Within HSE12s, CoReAs2 (P6_3/mmc) (remark: doubtful: it relaxed to a cell whose proportions differ from the given one's by over 8%) is found to have a lowest optical phonon at the zone centre (negative if imaginary) of 83.73 cm⁻¹. Ba2CoPO6 (Fm-3m) was studied in r²SCAN (remark: doubtful: the run may have ended in a false, metastable or unconverged electronic or spin state), where its lowest optical phonon at the zone centre (negative if imaginary) equals -836.1 cm⁻¹. ReRu2Sb (I4/mmm) was studied in HSE, where its lowest optical phonon at the zone centre (negative if imaginary) equals -30.49 cm⁻¹. Nb2MoPt (P4/mmm) was studied in MACE-MPA-0 (machine-learned potential), where its lowest optical phonon at the zone centre (negative if imaginary) equals 68.64 cm⁻¹. Within rVV10, NbWSe4 (Pm) is found to have a lowest optical phonon at the zone centre (negative if imaginary) of 95.64 cm⁻¹. Fe6GaGe (P4/mmm) was studied in SevenNet-0 (machine-learned potential), where its lowest optical phonon at the zone centre (negative if imaginary) equals 50.78 cm⁻¹. Ga4AlInN6 (R3) was studied in GGA-PBEsol, where its lowest optical phonon at the zone centre (negative if imaginary) equals 123.2 cm⁻¹, its mean electronic relative permittivity equals 5.975 and its long-wavelength refractive index (mean over directions) equals 2.444. Within MACE-MPA-0 (machine-learned potential), wurtzite ZnTe is found to have a lowest optical phonon at the zone centre (negative if imaginary) of 42.14 cm⁻¹. Within PET-OMat-S (machine-learned potential), Mg2CoSn (P6_3/mmc) is found to have a lowest optical phonon at the zone centre (negative if imaginary) of 77.02 cm⁻¹. Within PET-MAD-S 1.6 (machine-learned potential), Be2Ge2P3Sb (C2) is found to have a lowest optical phonon at the zone centre (negative if imaginary) of 111.3 cm⁻¹. Within PET-OMat-S (machine-learned potential), V2Co (I4/mcm) is found to have a lowest optical phonon at the zone centre (negative if imaginary) of 159.3 cm⁻¹. Fe5Pt4Ni (Pmmm) was studied in LDA, where its lowest optical phonon at the zone centre (negative if imaginary) equals 45.29 cm⁻¹. CaSnN2 (Pmmn) was studied in PET-OMat-S (machine-learned potential), where its lowest optical phonon at the zone centre (negative if imaginary) equals 46.27 cm⁻¹. Cd2Pb (Fm-3m) (on the lattice of Mg2Pb) was studied in PET-OMat-S (machine-learned potential), where its lowest optical phonon at the zone centre (negative if imaginary) equals 80.63 cm⁻¹. Mg2InN (R-3m) was studied in PET-OMat-S (machine-learned potential), where its lowest optical phonon at the zone centre (negative if imaginary) equals 40.68 cm⁻¹. Fe6Pt3PdNi2 (P4/mmm) was studied in SevenNet-0 (machine-learned potential), where its lowest optical phonon at the zone centre (negative if imaginary) equals 33.55 cm⁻¹.